Computed values

formula, system, method, remark, lasting change in total energy on going from the undisturbed target and free incident particle to the relaxed target plus any departed particles at rest [eV]
fluorinated monoclinic HfO2(-111) at a coverage of 18.3 F nm⁻², "one impact of a neutral 50 eV Ne atom, polar angle 0°, aim 0.1 Å from highest Hf, trajectory clearing F at 1.8 Å above the top by 0.54 Å and Hf at the top by 0.10 Å, T_slab = 0 K", r²SCAN, "not checked against measurements; one trajectory, not a mean", 8.17
"partially Cl-substituted H–Si(111), one H per top Si atom before 5.2 H→Cl exchanges per nm²", "one impact of a neutral 50 eV Ar atom, polar angle 0°, aim 0.1 Å from highest Si, trajectory clearing H at 1.5 Å above the top by 0.10 Å and Si at the top by 0.10 Å, T_slab = 0 K", r²SCAN, "not checked against measurements; one trajectory, not a mean", 10.04